Simulation summary

glassy InGaZnO₄, Ga atom (bonded to 4 O; 2.69 Å from the defect) at interstitial H (charge -1; as a hydroxyl; nearest metals Zn at 2.6 Å, Ga at 2.7 Å, In at 2.7 Å, Zn at 2.8 Å and Ga at 2.8 Å)
functional: LAK on r2SCAN geometries
remark: such values missed their lab check; a learned potential made the glass; metals trap two of the electrons, and in HSE06 such forms are almost never as stable as charge +1
quadrupole interaction constant C_Q of the ⁷¹Ga nucleus: -16.4 MHz